{"compound": "monoclinic ZrO₂", "system": "pair made of a Cl atom occupying an O lattice site and a missing O atom, charge state -2, total spin 1/2, O sites with CN = 4 (avg. O–Zr 2.21 Å) and CN = 3 (avg. 2.09 Å), point group ≈ C1", "method": "HSE06", "sum of Cl atomic spin populations [electrons]": 0.01, "sum of O atomic spin populations [electrons]": 0.26, "sum of Zr atomic spin populations [electrons]": 0.73}